HgSnAs2 [I-42d], temperature: 300, grain: 20; Boltzmann equation in PET-MAD, on a structure that the potential relaxed and DFT didn't (remark: without scattering by electrons); mean phonon thermal conductivity κ_ph at 300 K from the Peierls-Boltzmann equation with a learned interatomic potential: 2.69 W/(m K); κ_L along the highest-κ_L direction (BTE, MLIP, 300 K): 2.69 W/(m K); smallest principal value of the MLIP-based BTE lattice thermal conductivity tensor at 300 K: 2.69 W/(m K); anisotropy factor κ_lat(max)/κ_lat(min) at T = 300 K from the BTE with MLIP force constants: 1.00; MLIP-BTE average κ_lat at 300 K with no isotope scattering: 2.70 W/(m K); BTE-calculated a-axis lattice thermal conductivity κ_L at T = 300 K using a machine learning potential (MLP): 2.69 W/(m K)
MgSiP2 [I-42d], temperature: 300; Boltzmann equation in PET-MAD, on a structure that the potential relaxed and DFT didn't; mean phonon thermal conductivity κ_ph at 300 K from the Peierls-Boltzmann equation with a learned interatomic potential: 29.40 W/(m K); κ_L along the highest-κ_L direction (BTE, MLIP, 300 K): 29.82 W/(m K); smallest principal value of the MLIP-based BTE lattice thermal conductivity tensor at 300 K: 28.55 W/(m K); anisotropy factor κ_lat(max)/κ_lat(min) at T = 300 K from the BTE with MLIP force constants: 1.04; MLIP-BTE average κ_lat at 300 K with no isotope scattering: 30.12 W/(m K); phonon ⟨Γ/ω⟩ at 300 K (MLIP, BTE): 0.54 %
CaV3O8 [P21/m], temperature: 300; Boltzmann equation in PET-OMat, on a structure that the potential relaxed and DFT didn't (remark: without scattering by spins); mean phonon thermal conductivity κ_ph at 300 K from the Peierls-Boltzmann equation with a learned interatomic potential: 2.24 W/(m K); κ_L along the highest-κ_L direction (BTE, MLIP, 300 K): 3.37 W/(m K); smallest principal value of the MLIP-based BTE lattice thermal conductivity tensor at 300 K: 1.21 W/(m K); anisotropy factor κ_lat(max)/κ_lat(min) at T = 300 K from the BTE with MLIP force constants: 2.79; MLIP-BTE average κ_lat at 300 K with no isotope scattering: 2.24 W/(m K); BTE-calculated a-axis lattice thermal conductivity κ_L at T = 300 K using a machine learning potential (MLP): 1.26 W/(m K)
Cd2Sn2As3P [C2], temperature: 300; Boltzmann equation in PET-MAD, on a structure that the potential relaxed and DFT didn't; mean phonon thermal conductivity κ_ph at 300 K from the Peierls-Boltzmann equation with a learned interatomic potential: 10.53 W/(m K); κ_L along the highest-κ_L direction (BTE, MLIP, 300 K): 11.46 W/(m K); smallest principal value of the MLIP-based BTE lattice thermal conductivity tensor at 300 K: 9.79 W/(m K); anisotropy factor κ_lat(max)/κ_lat(min) at T = 300 K from the BTE with MLIP force constants: 1.17; MLIP-BTE average κ_lat at 300 K with no isotope scattering: 10.71 W/(m K); phonon ⟨Γ/ω⟩ at 300 K (MLIP, BTE): 1.43 %
LiNiVO4 [Imma], temperature: 300; Boltzmann equation in PET-OMat, on a structure that the potential relaxed and DFT didn't (remark: without scattering by spins); mean phonon thermal conductivity κ_ph at 300 K from the Peierls-Boltzmann equation with a learned interatomic potential: 5.83 W/(m K); κ_L along the highest-κ_L direction (BTE, MLIP, 300 K): 6.72 W/(m K); smallest principal value of the MLIP-based BTE lattice thermal conductivity tensor at 300 K: 4.69 W/(m K); anisotropy factor κ_lat(max)/κ_lat(min) at T = 300 K from the BTE with MLIP force constants: 1.43; MLIP-BTE average κ_lat at 300 K with no isotope scattering: 5.87 W/(m K); BTE-calculated a-axis lattice thermal conductivity κ_L at T = 300 K using a machine learning potential (MLP): 6.72 W/(m K)
Li3Ni5O10 [P1], temperature: 300, grain: 50; Boltzmann equation in PET-OMat, on a structure that the potential relaxed and DFT didn't (remark: without scattering by spins); mean phonon thermal conductivity κ_ph at 300 K from the Peierls-Boltzmann equation with a learned interatomic potential: 4.77 W/(m K); κ_L along the highest-κ_L direction (BTE, MLIP, 300 K): 6.59 W/(m K); smallest principal value of the MLIP-based BTE lattice thermal conductivity tensor at 300 K: 2.18 W/(m K); anisotropy factor κ_lat(max)/κ_lat(min) at T = 300 K from the BTE with MLIP force constants: 3.03; MLIP-BTE average κ_lat at 300 K with no isotope scattering: 4.80 W/(m K); BTE-calculated a-axis lattice thermal conductivity κ_L at T = 300 K using a machine learning potential (MLP): 5.97 W/(m K)
Cu2MgGeTe4 [I-42m], temperature: 300; Boltzmann equation in PET-MAD, on a structure that the potential relaxed and DFT didn't; mean phonon thermal conductivity κ_ph at 300 K from the Peierls-Boltzmann equation with a learned interatomic potential: 7.88 W/(m K); κ_L along the highest-κ_L direction (BTE, MLIP, 300 K): 8.12 W/(m K); smallest principal value of the MLIP-based BTE lattice thermal conductivity tensor at 300 K: 7.40 W/(m K); anisotropy factor κ_lat(max)/κ_lat(min) at T = 300 K from the BTE with MLIP force constants: 1.10; MLIP-BTE average κ_lat at 300 K with no isotope scattering: 8.07 W/(m K); phonon ⟨Γ/ω⟩ at 300 K (MLIP, BTE): 1.16 %
CaCdSn2As4 [I-4], temperature: 300; Boltzmann equation in PET-MAD, on a structure that the potential relaxed and DFT didn't; mean phonon thermal conductivity κ_ph at 300 K from the Peierls-Boltzmann equation with a learned interatomic potential: 1.51 W/(m K); κ_L along the highest-κ_L direction (BTE, MLIP, 300 K): 1.59 W/(m K); smallest principal value of the MLIP-based BTE lattice thermal conductivity tensor at 300 K: 1.35 W/(m K); anisotropy factor κ_lat(max)/κ_lat(min) at T = 300 K from the BTE with MLIP force constants: 1.17; MLIP-BTE average κ_lat at 300 K with no isotope scattering: 1.52 W/(m K); phonon ⟨Γ/ω⟩ at 300 K (MLIP, BTE): 2.76 %
In2AlP3 [Pc], temperature: 300; Boltzmann equation in PET-MAD, on a structure that the potential relaxed and DFT didn't; mean phonon thermal conductivity κ_ph at 300 K from the Peierls-Boltzmann equation with a learned interatomic potential: 18.29 W/(m K); κ_L along the highest-κ_L direction (BTE, MLIP, 300 K): 20.16 W/(m K); smallest principal value of the MLIP-based BTE lattice thermal conductivity tensor at 300 K: 15.51 W/(m K); anisotropy factor κ_lat(max)/κ_lat(min) at T = 300 K from the BTE with MLIP force constants: 1.30; MLIP-BTE average κ_lat at 300 K with no isotope scattering: 18.33 W/(m K); phonon ⟨Γ/ω⟩ at 300 K (MLIP, BTE): 0.56 %
SrTiB2O6 [R-3], temperature: 300; Boltzmann equation in PET-MAD, on a structure that the potential relaxed and DFT didn't; mean phonon thermal conductivity κ_ph at 300 K from the Peierls-Boltzmann equation with a learned interatomic potential: 4.49 W/(m K); κ_L along the highest-κ_L direction (BTE, MLIP, 300 K): 5.02 W/(m K); smallest principal value of the MLIP-based BTE lattice thermal conductivity tensor at 300 K: 3.42 W/(m K); anisotropy factor κ_lat(max)/κ_lat(min) at T = 300 K from the BTE with MLIP force constants: 1.47; MLIP-BTE average κ_lat at 300 K with no isotope scattering: 4.53 W/(m K); phonon ⟨Γ/ω⟩ at 300 K (MLIP, BTE): 2.57 %
RbCu2TaTe4 [Ama2], temperature: 300; Boltzmann equation in PET-MAD, on a structure that the potential relaxed and DFT didn't; mean phonon thermal conductivity κ_ph at 300 K from the Peierls-Boltzmann equation with a learned interatomic potential: 0.37 W/(m K); κ_L along the highest-κ_L direction (BTE, MLIP, 300 K): 0.58 W/(m K); smallest principal value of the MLIP-based BTE lattice thermal conductivity tensor at 300 K: 0.22 W/(m K); anisotropy factor κ_lat(max)/κ_lat(min) at T = 300 K from the BTE with MLIP force constants: 2.69; MLIP-BTE average κ_lat at 300 K with no isotope scattering: 0.37 W/(m K); phonon ⟨Γ/ω⟩ at 300 K (MLIP, BTE): 5.35 %
Ca5P3O12F [P63/m], temperature: 300; Boltzmann equation in PET-MAD, on a structure that the potential relaxed and DFT didn't; mean phonon thermal conductivity κ_ph at 300 K from the Peierls-Boltzmann equation with a learned interatomic potential: 1.37 W/(m K); κ_L along the highest-κ_L direction (BTE, MLIP, 300 K): 1.50 W/(m K); smallest principal value of the MLIP-based BTE lattice thermal conductivity tensor at 300 K: 1.31 W/(m K); anisotropy factor κ_lat(max)/κ_lat(min) at T = 300 K from the BTE with MLIP force constants: 1.14; MLIP-BTE average κ_lat at 300 K with no isotope scattering: 1.38 W/(m K); phonon ⟨Γ/ω⟩ at 300 K (MLIP, BTE): 6.05 % [measured: thermal conductivity = 2 W/(m K) (fluorapatite)]
Cu2HgSiSeS3 [Cm], temperature: 300; Boltzmann equation in PET-MAD, on a structure that the potential relaxed and DFT didn't; mean phonon thermal conductivity κ_ph at 300 K from the Peierls-Boltzmann equation with a learned interatomic potential: 1.17 W/(m K); κ_L along the highest-κ_L direction (BTE, MLIP, 300 K): 1.33 W/(m K); smallest principal value of the MLIP-based BTE lattice thermal conductivity tensor at 300 K: 0.85 W/(m K); anisotropy factor κ_lat(max)/κ_lat(min) at T = 300 K from the BTE with MLIP force constants: 1.56; MLIP-BTE average κ_lat at 300 K with no isotope scattering: 1.18 W/(m K); phonon ⟨Γ/ω⟩ at 300 K (MLIP, BTE): 4.42 %
CdGa2Te4 [I-4], temperature: 300; Boltzmann equation in PET-MAD, on a structure that the potential relaxed and DFT didn't; mean phonon thermal conductivity κ_ph at 300 K from the Peierls-Boltzmann equation with a learned interatomic potential: 3.65 W/(m K); κ_L along the highest-κ_L direction (BTE, MLIP, 300 K): 4.13 W/(m K); smallest principal value of the MLIP-based BTE lattice thermal conductivity tensor at 300 K: 3.41 W/(m K); anisotropy factor κ_lat(max)/κ_lat(min) at T = 300 K from the BTE with MLIP force constants: 1.21; MLIP-BTE average κ_lat at 300 K with no isotope scattering: 3.71 W/(m K); phonon ⟨Γ/ω⟩ at 300 K (MLIP, BTE): 0.98 %
Co2FeO4 [Imma], temperature: 300, grain: 50; Boltzmann equation in PET-OMat, on a structure that the potential relaxed and DFT didn't (remark: without scattering by spins); mean phonon thermal conductivity κ_ph at 300 K from the Peierls-Boltzmann equation with a learned interatomic potential: 26.64 W/(m K); κ_L along the highest-κ_L direction (BTE, MLIP, 300 K): 27.22 W/(m K); smallest principal value of the MLIP-based BTE lattice thermal conductivity tensor at 300 K: 26.00 W/(m K); anisotropy factor κ_lat(max)/κ_lat(min) at T = 300 K from the BTE with MLIP force constants: 1.05; MLIP-BTE average κ_lat at 300 K with no isotope scattering: 26.69 W/(m K); BTE-calculated a-axis lattice thermal conductivity κ_L at T = 300 K using a machine learning potential (MLP): 27.22 W/(m K)
ScAlCO [P63mc], temperature: 300; Boltzmann equation in PET-MAD, on a structure that the potential relaxed and DFT didn't; mean phonon thermal conductivity κ_ph at 300 K from the Peierls-Boltzmann equation with a learned interatomic potential: 25.58 W/(m K); κ_L along the highest-κ_L direction (BTE, MLIP, 300 K): 27.10 W/(m K); smallest principal value of the MLIP-based BTE lattice thermal conductivity tensor at 300 K: 22.55 W/(m K); anisotropy factor κ_lat(max)/κ_lat(min) at T = 300 K from the BTE with MLIP force constants: 1.20; MLIP-BTE average κ_lat at 300 K with no isotope scattering: 25.60 W/(m K); phonon ⟨Γ/ω⟩ at 300 K (MLIP, BTE): 0.96 %